Calculated properties

| Crystal | Symmetry | Method | Volume [Å³/atom] |
|---|---|---|---|
| tetragonal Br5Cs2GeI | I4mm | hybrid DFT (HSE06) | 38.5 |
| rhombohedral Ag2AuPt | R-3m | EAM (force field) | 16.1 |
| ScSbS3 | P21/m | HSE06+D3(BJ) | 22.0 |
| orthorhombic Ir2LuTi2 | Fmmm | DFT (PBEsol) | 18.5 |
| cubic Ni2O4Sn | Fd-3m | MACE-MPA-0 (machine-learned potential) | 11.4 |
| Rh2Pt5 | C2/m | DFT (r2SCAN) | 14.9 |
| orthorhombic AlAs6Ga5In2Sb2 | Fmm2 | mBEEF | 25.8 |
| triclinic PdPt5S8Te4 | P1 | r2SCAN+D3(BJ) | 21.2 |